Calculated properties

[HSE06 hybrid DFT] monoclinic TiGe₂O₆ in C2, (001)-oriented surface, 11.6 Å thick layer: electron affinity χ = 4.21 eV
[MS2] rhombohedral ordered CdSn₀.₅Ge₀.₅O₃ in R3, bismuth replacing germanium, 1/4 substitution (remark: doubtful: it includes the strain energy of another functional's geometry): energy of substitution = 2.97 eV
[DFT (PBEsol)] trigonal ordered Ga₀.₂₅Al₀.₇₅N in P3m1: lattice constant a = 3.130 Å, c lattice constant = 10.08 Å
[DFT (PBEsol)] osbornite (TiN), (110)-oriented surface, 9.0 Å thick layer (remark: doubtful: it includes the strain energy of another functional's geometry): surface energy = 2.92 J m⁻²